RPBE gives a single Rh adatom on Hf(0001) (remark: the same calculation in r2SCAN+rVV10 missed its lab check on metal adatoms; the slab's magnetism may be an artefact) an adsorption energy from the free atom (negative if bound) of -6.306 eV. PBEsol gives an isolated nickel adatom on the (0001) surface of titanium subjected to 3% tensile biaxial strain (remark: the same calculation in r2SCAN+rVV10 missed its lab check on metal adatoms; the adatom is metastable, as it's lower once it enters or rearranges the surface) an adsorption energy from the free atom (negative if bound) of -5.570 eV. PBEsol predicts that a single Ag adatom on Ag(111) under 1.5% of biaxial tension (remark: the same calculation in r2SCAN+rVV10 missed its lab check on metal adatoms) has an adsorption energy from the free atom (negative if bound) of -2.326 eV. r2SCAN+rVV10 gives a single B adatom on Pt(111) (remark: not checked against measurements; the program warned about an electronic state) an adsorption energy from the free atom (negative if bound) of -6.884 eV. RPBE predicts that a Cl adatom on Ir(100) (remark: not checked against measurements) has an adsorption energy from the free atom (negative if bound) of -2.974 eV. PBEsol predicts that one adsorbed Pt atom on a (111)-oriented Au substrate compressed by 3% along both in-plane directions (remark: the same calculation in r2SCAN+rVV10 missed its lab check on metal adatoms) has an adsorption energy from the free atom (negative if bound) of -4.226 eV. PBEsol predicts that a single Ta adatom on graphene under 3% of biaxial tension (remark: the same calculation in r2SCAN+rVV10 missed its lab check on metal adatoms; a closer site of lower spin may have been missed) has an adsorption energy from the free atom (negative if bound) of -2.593 eV. r2SCAN+rVV10 predicts that an isolated Cr adatom on Cl-terminated Si(100)-(2×1) (one Cl per dimer atom) (remark: this method missed its lab check on metal adatoms; the adatom is metastable, as it's lower once it enters or rearranges the surface; may depend on the cell and k-mesh) has an adsorption energy from the free atom (negative if bound) of -1.944 eV. RPBE predicts that a single Co adatom on Cu(110) under 1.5% of biaxial tension (remark: the same calculation in r2SCAN+rVV10 missed its lab check on metal adatoms; the adatom is metastable, as it's lower once it enters or rearranges the surface) has an adsorption energy from the free atom (negative if bound) of -2.993 eV. rev-vdW-DF2 predicts that one adsorbed Bi atom on the bare (10-10) surface of GaN (remark: the same calculation in r2SCAN+rVV10 missed its lab check on metal adatoms) has an adsorption energy from the free atom (negative if bound) of -2.272 eV. RPBE gives a single Co adatom on the Ru_0.75Zr_0.25 top layer of Ru(0001) (remark: the same calculation in r2SCAN+rVV10 missed its lab check on metal adatoms; the added element's arrangement is assumed) an adsorption energy from the free atom (negative if bound) of -3.992 eV. rev-vdW-DF2 predicts that a single Bi adatom on bare WC(0001), ending in W (remark: the same calculation in r2SCAN+rVV10 missed its lab check on metal adatoms) has an adsorption energy from the free atom (negative if bound) of -4.258 eV. PBEsol predicts that a Ga adatom on Mo(110) (remark: the same calculation in r2SCAN+rVV10 missed its lab check on metal adatoms) has an adsorption energy from the free atom (negative if bound) of -3.815 eV. RPBE predicts that an Os adatom on Ni(100) (remark: the same calculation in r2SCAN+rVV10 missed its lab check on metal adatoms) has an adsorption energy from the free atom (negative if bound) of -5.281 eV. r2SCAN+rVV10 predicts that a single Y adatom on θ-TaN(0001), with a full layer of NH in the places of the next N (remark: this method missed its lab check on metal adatoms; it has partly or wholly broken a bond of the surface; the program warned about an electronic state; the slab's magnetism may be an artefact; an idealized termination) has an adsorption energy from the free atom (negative if bound) of -5.841 eV. HSE06+D3(BJ)//r2SCAN+rVV10 gives one adsorbed Os atom on the bare (10-10) surface of AlN (remark: the same calculation in r2SCAN+rVV10 missed its lab check on metal adatoms; functionals disagree on its spin) an adsorption energy from the free atom (negative if bound) of -3.452 eV. rev-vdW-DF2 predicts that one adsorbed Pb atom on the bare (100) surface of TiN (remark: the same calculation in r2SCAN+rVV10 missed its lab check on metal adatoms; the program warned about an electronic state) has an adsorption energy from the free atom (negative if bound) of -2.532 eV. PBEsol predicts that one adsorbed O atom on the bare (110) surface of InP (remark: not checked against measurements) has an adsorption energy from the free atom (negative if bound) of -5.166 eV. rev-vdW-DF2 gives a single Ag adatom on monolayer h-BN under 3% of biaxial tension (remark: the same calculation in r2SCAN+rVV10 missed its lab check on metal adatoms) an adsorption energy from the free atom (negative if bound) of -0.203 eV. r2SCAN+rVV10 predicts that an Al adatom on Ta(100) (remark: this method missed its lab check on metal adatoms) has an adsorption energy from the free atom (negative if bound) of -4.537 eV. PBEsol predicts that a Mn adatom on Rh(110) (remark: the same calculation in r2SCAN+rVV10 missed its lab check on metal adatoms) has an adsorption energy from the free atom (negative if bound) of -4.643 eV. r2SCAN+rVV10 gives an isolated Pt atom on the clean (10-10) surface of wurtzite-phase ZnO (remark: this method missed its lab check on metal adatoms; the adatom is metastable, as it's lower once it enters or rearranges the surface) an adsorption energy from the free atom (negative if bound) of -3.090 eV. PBEsol gives a single Sn atom adsorbed on monolayer 1T-HfS2 (remark: the same calculation in r2SCAN+rVV10 missed its lab check on metal adatoms) an adsorption energy from the free atom (negative if bound) of -2.678 eV. r2SCAN+rVV10 predicts that a Zn adatom on Re(0001) (remark: this method missed its lab check on metal adatoms) has an adsorption energy from the free atom (negative if bound) of -2.024 eV. RPBE gives a Si adatom on Zr(0001) (remark: not checked against measurements; the program warned about an electronic state; the slab's magnetism may be an artefact) an adsorption energy from the free atom (negative if bound) of -4.631 eV. rev-vdW-DF2 predicts that a single Ni adatom on bare GaAs(110) (remark: the same calculation in r2SCAN+rVV10 missed its lab check on metal adatoms; the adatom is metastable, as it's lower once it enters or rearranges the surface; the program warned about an electronic state) has an adsorption energy from the free atom (negative if bound) of -2.936 eV. PBEsol gives a single Al adatom on Al(111) with Pb in a quarter of its top layer (remark: the same calculation in r2SCAN+rVV10 missed its lab check on metal adatoms; the adatom is metastable, as it's lower once it enters or rearranges the surface; the added element's arrangement is assumed) an adsorption energy from the free atom (negative if bound) of -3.084 eV. r2SCAN+rVV10 gives a single Ti adatom on monolayer WSe2 under 3% of biaxial tension (remark: this method missed its lab check on metal adatoms) an adsorption energy from the free atom (negative if bound) of -1.694 eV. HSE06+D3(BJ)//r2SCAN+rVV10 predicts that a single Bi adatom on monolayer 1T-PtSe2 (remark: the same calculation in r2SCAN+rVV10 missed its lab check on metal adatoms) has an adsorption energy from the free atom (negative if bound) of -0.847 eV. HSE06+D3(BJ)//r2SCAN+rVV10 gives a single Ti adatom on monolayer WS2 under 1.5% of biaxial tension (remark: the same calculation in r2SCAN+rVV10 missed its lab check on metal adatoms) an adsorption energy from the free atom (negative if bound) of -1.919 eV.